Calculated properties

Formula	Space group	System	Method	Result
hexagonal Zr₂Ni₃Si(101̄0)	P6₃/mmc	spin-restricted	DFT-PBEsol	work function 3.76 eV
orthorhombic Ca₂Ag₂Al	Immm	-	DFT-r2SCAN	density 4.48 g/cm³; energy above competing phases -8 meV/atom; cohesive energy 3.04 eV/atom; states at Fermi level 0.40 per eV per atom
tetragonal Rb₄SiTe₄	P4₂/nmc	-	r2SCAN+rVV10	energy of formation -0.98 eV per atom
monoclinic HfSi₂O₆(110)	C2/c	-	DFT-r2SCAN	surface energy 1.50 J/m²
tetragonal Y₄AlSe₃(100)	I4/mmm	-	DFT-r2SCAN	adsorption energy of whole N2 in r2SCAN -1.83 eV
Ca2MoO4	Pbca	-	DFT-r2SCAN	density 4.35 g/cm³; energy above competing phases 65 meV/atom; cohesive energy 5.76 eV/atom
hexagonal Pt₂GaSb	P6̄m2	-	DFT-r2SCAN	net moment 0.00 μB per atom
TmCrO4	I41/amd	-	DFT-r2SCAN	energy of formation -2.87 eV per atom
cubic MnGa₄	Im3̄m	neutral vacant Mn site, Mn-rich limit	DFT-r2SCAN	defect formation energy 2.60 eV
orthorhombic Hg₂CdTe₃	Imm2	-	r2SCAN+rVV10	density 7.15 g/cm³; energy above competing phases 4 meV/atom; cohesive energy 2.00 eV/atom
Co15Ga16	Fm-3m	-	DFT-r2SCAN	density 8.99 g/cm³; cohesive energy 3.94 eV/atom; states at Fermi level 0.232 per eV per atom
monoclinic Cs₂Li₂P₂Se₆	C2/m	-	DFT-r2SCAN	volume 31.4 Å³ per atom
trigonal Ge₃SiO₈	P3₂21	-	DFT-HSE06	theoretical band gap 5.85 eV
tetragonal Hg₃BeS₄	I4̄2m	-	DFT-HSE06	theoretical least direct gap 1.38 eV; theoretical band gap with spin-orbit coupling 1.37 eV
cubic NaSrSnNbO₆	F4̄3m	-	DFT-HSE06	theoretical least direct gap 5.06 eV; theoretical band gap with spin-orbit coupling 5.02 eV
orthorhombic Pb₃O₂Br₂	Pnma	-	derived from HSE06, and from the study of self-trapping (r2SCAN+rVV10, with the carrier's self-interaction removed)	theoretical band gap less the depth of the self-trapped hole's level 2.04 eV